{"compound": "CsHgNaS2", "space_group": "No. 67", "system": "point defect Cd_Hg, 1/6 substitution", "method": "r2SCAN", "a [angstrom]": 6.570, "lattice parameter b [angstrom]": 14.84, "c lattice constant [angstrom]": 6.295, "⟨d⟩ from the doped site to its 2 NNs [angstrom]": 2.338, "per-atom volume change ΔV/V_0 [%]": -0.131}
{"compound": "La2Pt5Zn5", "space_group": "No. 47", "method": "r2SCAN", "a [angstrom]": 4.269, "lattice parameter b [angstrom]": 5.361, "c lattice constant [angstrom]": 9.526}